Computed values

When L12 Ni3Mn (Pm-3m) (-2% strain applied along the [110] axis) is calculated with MVS, the net spin moment is 1.40 Bohr magnetons per atom. Measurements on unstrained Ni3Mn (Cu3Au(L1_2) type, ordered, Pm-3m) find a saturation moment per atom of 1.1 μB (extrapolated to 0 K, highest reported value).
We ran SOGGA11 on Fe6InPb5 (Imm2) and found that its net spin moment is 1.08 Bohr magnetons per atom.
We ran WC on infinite-layer NiLaO2 (-1% (100) biaxial strain) and found that its net spin moment is 0.00 Bohr magnetons per atom.
We ran PBEsol on ZnCrF6 (R-3) (+2.4% uniaxial strain along [0001]) and found that its net spin moment is 0.25 Bohr magnetons per atom.